DFT results

## Mo$_{3}$S$_{7}$SeV in P3m1
r2SCAN results
DOS near E$_{F}$ (about ±0.4 eV): 0.109 states/eV per atom
spin polarization around the Fermi energy: -46.65 %
maximum atom-resolved spin moment: 0.963 μB

## Fe$_{3}$SSe$_{2}$ in P4/nmm
r2SCAN results
DOS near E$_{F}$ (about ±0.4 eV): 0.663 states/eV per atom

## ZrHf3Si8 in Cm, on the lattice of ZrTi3Si8
PBE results
DOS near E$_{F}$ (about ±0.4 eV): 0.214 states/eV per atom

## Hf$_{3}$Se$_{2}$Te$_{6}$W in P3m1, lattice parameters set to WMo$_{3}$Se$_{2}$Te$_{6}$ values
LDA results
DOS near E$_{F}$ (about ±0.4 eV): 0.658 states/eV per atom

## Ni in Fm-3m, non-spin-polarized
PBE results
remark: doubtful
DOS near E$_{F}$ (about ±0.4 eV): 2.104 states/eV per atom

## In3Ga3N4As2 in P3m1, +1.5% uniaxial strain along [0001]
PBEsol results
DOS near E$_{F}$ (about ±0.4 eV): 0.184 states/eV per atom
strain energy per atom: 1.816 meV/atom
uniaxial stress (tension positive): 2.350 GPa

## RePt₃S₆Se₂ in No. 10
r²SCAN+rVV10 results
DOS near E$_{F}$ (about ±0.4 eV): 0.251 states/eV per atom
spin polarization around the Fermi energy: -9.83 %
maximum atom-resolved spin moment: 1.941 μB

## GeSi$_{3}$TiZr in C222
r²SCAN+rVV10 results
DOS near E$_{F}$ (about ±0.4 eV): 0.320 states/eV per atom

## VO$_{2}$ (vanadium oxide) in P2$_{1}$/c
PBE results
DOS near E$_{F}$ (about ±0.4 eV): 0.420 states/eV per atom
spin polarization around the Fermi energy: 96.71 %
maximum atom-resolved spin moment: 1.037 μB

## MnFe$_{2}$CoB$_{2}$ (manganese iron cobalt boride) in Cmm2
PBEsol results
DOS near E$_{F}$ (about ±0.4 eV): 0.935 states/eV per atom
spin polarization around the Fermi energy: 0.04 %
maximum atom-resolved spin moment: 1.430 μB

## Ta$_{2}$NbWCo$_{12}$ intermetallic in I4/mmm, (001) plane strained biaxially by +0.8%
PBE results
DOS near E$_{F}$ (about ±0.4 eV): 0.990 states/eV per atom

## Ga7CCl12 in R-3, at 8 GPa
PBE results
DOS near E$_{F}$ (about ±0.4 eV): 0.170 states/eV per atom

## Cu12Sn3Sb in Pmm2
LAK results
DOS near E$_{F}$ (about ±0.4 eV): 0.229 states/eV per atom

## Ir$_{5}$Co$_{3}$Al$_{8}$ intermetallic in Pmmm
PBEsol results
DOS near E$_{F}$ (about ±0.4 eV): 0.273 states/eV per atom
spin polarization around the Fermi energy: 13.17 %
maximum atom-resolved spin moment: 0.386 μB

## Mn$_{3}$TlTe$_{3}$ (manganese thallium telluride) in P6$_{3}$/m
PBEsol results
DOS near E$_{F}$ (about ±0.4 eV): 0.669 states/eV per atom
spin polarization around the Fermi energy: 55.77 %
maximum atom-resolved spin moment: 1.099 μB

## CoAu6Si in P4/mmm
r2SCAN results
DOS near E$_{F}$ (about ±0.4 eV): 0.604 states/eV per atom
maximum atom-resolved spin moment: 1.968 μB